K2HgBr2F2 [I4/mmm] by r2SCAN+rVV10 => heat of formation -1.92 eV per atom
KTl2PaI8 [P2/m] by r2SCAN+rVV10 => heat of formation -0.98 eV per atom
Fe2Pd3Pt2 [C2/m] by r2SCAN => heat of formation -0.22 eV per atom
Sc3HfN4 [Cmmm] by r2SCAN => heat of formation -2.18 eV per atom
Ti2Ru4Ga3 [P-3m1] by r2SCAN => heat of formation -0.60 eV per atom
Sr4PtAg [C2/c] by r2SCAN => heat of formation -0.41 eV per atom
PbHClF2 [P21/m] by r2SCAN => heat of formation -1.88 eV per atom
C32H22F10N2O6 [P-1] by r2SCAN+rVV10 => heat of formation -0.48 eV per atom
Bi5CoFe4O15 [P1] by r2SCAN+U => heat of formation -1.48 eV per atom
Mg2Ni2In [Immm] by r2SCAN => heat of formation -0.15 eV per atom
Na2AgCuBr6 [P1] by r2SCAN+rVV10 => heat of formation -0.89 eV per atom
Cu2PtAl [F-43m] by r2SCAN => heat of formation -0.49 eV per atom
Cu2HgI5 [P1] by r2SCAN+U+rVV10 => heat of formation -0.23 eV per atom
Y5Co2In2 [P-1] by r2SCAN => heat of formation -0.27 eV per atom
ZnAu2Br4 [I-42m] by r2SCAN+rVV10 => heat of formation -0.30 eV per atom
C12H9N5PtS2 [P-1] by r2SCAN+rVV10 => heat of formation 0.04 eV per atom
Rb3Ba2PaO6 [C2/m] by r2SCAN => heat of formation -2.73 eV per atom
CaCuZn [C2/m] by r2SCAN => heat of formation -0.20 eV per atom
Ba3LaAl2O8 [P2/c] by r2SCAN => heat of formation -3.08 eV per atom
Bi6VO8(PO4)2 [C2] by r2SCAN+U => heat of formation -1.93 eV per atom
C6H12Cl2GeSe2 [Cmc21] by r2SCAN+rVV10 => heat of formation -0.21 eV per atom
Y3MgAl8 [P3m1] by r2SCAN => heat of formation -0.42 eV per atom
La2LuSi2 [P4/mbm] by r2SCAN => heat of formation -0.75 eV per atom
barium hexafluoropalladate [R-3] by r2SCAN => heat of formation -2.56 eV per atom
orthorhombic mercury oxide by r2SCAN+rVV10 => heat of formation -0.45 eV per atom [measured: formation enthalpy = -90.46 kJ/mol (yellow, 298 K)]
La4Sb2PS [P2/m] by r2SCAN+rVV10 => heat of formation -1.81 eV per atom
tellurium tetrafluoride [C2/c] by r2SCAN+rVV10 => heat of formation -2.22 eV per atom [measured: TeF4 (P212121): formation enthalpy = -1032.2 kJ/mol, or -2.1396 eV/atom (298 K)]
La8CoCu2 [C2/m] by r2SCAN => heat of formation -0.03 eV per atom
C18H32CuN2O16 [P-1] by r2SCAN+rVV10 => heat of formation -0.64 eV per atom
NaLaEuF6 [P3] by r2SCAN => heat of formation -4.04 eV per atom
Fr2Hg3Po2 [C2/m] by r2SCAN+rVV10 => heat of formation -0.49 eV per atom
Na2BaZnSb2 [Pmc21] by r2SCAN+rVV10 => heat of formation -0.71 eV per atom